Crystal	Symmetry	System	Theory	Remark	Result
amorphous In-Ga-Zn oxide (In:Ga:Zn = 1:1:2)	-	O atom (bonded to 2 In and 1 Zn; 3.27 Å from the defect) at an O vacancy (charge 0; the missing O was bonded to 1 In, 1 Ga and 2 Zn; nearest metals Zn at 1.6 Å, Zn at 1.7 Å, In at 2.1 Å, Ga at 2.9 Å and Ga at 3.7 Å)	r²SCAN	such values missed their lab check; a learned potential made the glass; includes a lasting rearrangement of the glass	¹⁷O QCC (C_Q) 6.70 MHz; electric-field-gradient (EFG) asymmetry η 0.24
amorphous In-Ga-Zn oxide (In:Ga:Zn = 2:1:3)	-	O atom (bonded to 2 In, 1 Ga and 2 Zn; to 1 In, 1 Ga and 2 Zn without the defect; 3.50 Å from the defect) at an O vacancy holding one H (charge -1; as H on metal; the missing O was bonded to 1 In, 1 Ga and 2 Zn; nearest metals In at 1.9 Å, Ga at 1.9 Å, Zn at 2.4 Å, Zn at 2.4 Å and Zn at 3.4 Å)	r²SCAN	such values missed their lab check; a learned potential made the glass; it may ionize in a larger cell; metals trap two of the electrons, and in HSE06 such forms are almost never as stable as charge +1	¹⁷O QCC (C_Q) -3.28 MHz; electric-field-gradient (EFG) asymmetry η 0.33
amorphous InGaZnO_x (In/Ga/Zn molar ratio 4/1/1)	-	O atom (of a hydroxyl; neighbours In at 2.10 Å (which has 5 O), In at 2.13 Å (5 O); H at 1.014 Å; 1.01 Å from the defect) at interstitial H (charge -1; as a hydroxyl; nearest metals In at 2.4 Å, In at 2.4 Å, In at 2.5 Å, In at 2.9 Å and Ga at 3.0 Å)	r²SCAN ΔSCF	a learned potential made the glass; metals trap two of the electrons, and in HSE06 such forms are almost never as stable as charge +1; includes a lasting rearrangement of the glass; without the cell's charged background, about 0.2 eV higher per unit of positive charge	O 1s XPS binding energy shift vs. the mean over O atoms in the defect-free film 1.21 eV
dissociation of gaseous IrO2(OH) into IrO2 and OH	-	-	ωB97M-V//ωB97X-D3(BJ)	not checked against measurements	ΔE_diss(0 K) 3.43 eV
gaseous W(CO)4(SMe2)⁻	-	doublet, anion of: tetracarbonyl(dimethyl sulfide)tungsten	ωB97X-D3(BJ)	-	largest C–W–S bond angle 177 °
amorphous InZnO_x (In/Zn = 1/2)	-	O atom (bonded to 3 In and 1 Zn at 2.05 to 2.20 Å), defect-free, quenched sample 2	LAK on r²SCAN geometries	such values missed their lab check; a learned potential made the glass	¹⁷O QCC (C_Q) 2.09 MHz
interstitial hydrogen in amorphous indium gallium zinc oxide (In:Ga:Zn = 3:1:1)	-	168-atom sample no. 4	HISS + transition-state theory with r²SCAN prefactors	a learned potential made the glass; the activation energy is too high, to judge by measurements; the highest saddle's energy is only estimated	Ea of defect diffusion in charge state +1, 100–400 °C 1.10 eV; log10 D0 (cm²/s), q = +1, 100–400 °C -1.6
Co substituting for Al at the Σ3 (112)[1-10] symmetric tilt grain boundary in CsCl-type RuAl	-	one solute atom per 0.87 nm²	GGA-PBEsol	not checked against measurements	solute-induced change in the work of separation per solute atom in the Rice-Wang model, lowest-energy site on either fracture surface (negative = embrittling) 0.38 eV
Ge(100)-(2×1):H with one H per dimer atom	-	reaction Ge2H6 → GeH3* + GeH3*, 1.28 nm² cell, gas at 10 Pa	transition-state theory on optB88-vdW//r²SCAN+rVV10	r2SCAN+rVV10 missed its lab check on sticking probabilities; with estimated vibrations	log k (base 10, k in s⁻¹) for the surface reaction from the adsorbed state at 250 °C -9.2
*CH3NH → *CH2NH + *H over Mo(111)	-	-	harmonic transition-state theory on r²SCAN+rVV10//rev-vdW-DF2	the same calculation in rev-vdW-DF2 missed its lab check on barriers	log10(kf/s⁻¹) at 200 °C 6.5; log10(kf/s⁻¹) at 300 °C 7.5; log10(kf/s⁻¹) at 400 °C 8.3; common logarithm of the rate constant of the back reaction in s⁻¹ per site, at 300 °C and unit coverages 4.4
alpha-quartz SiO2	P3221	vacancy of O next to a vacancy of O, charge +1, spin 1/2, about C1 symmetry, nucleus: O with 2 Si at 1.61 to 1.62 Å, 3.41 Å from the atom with the most spin	r²SCAN on HSE06 geometries	this charge is never the stable one; in a test radical the isotropic part was over 25% off the all-electron value	¹⁷O A_iso -11.9 MHz; uniaxial hyperfine constant b of the oxygen-17 nucleus (A∥ = a + 2b) -1.47 MHz
reaction Zr(N(CH3)2)(Cp)* → Zr(N(CH3)2)* + (Cp)* on Si-terminated ZrSi2(021) (axes c < a < b)	-	-	rev-vdW-DF2	this method missed its lab check; the barrier may be too low, as DFT didn't follow the whole path; a much lower path may exist	forward barrier Ea,fwd, referenced to the adsorbed reactant 1.80 eV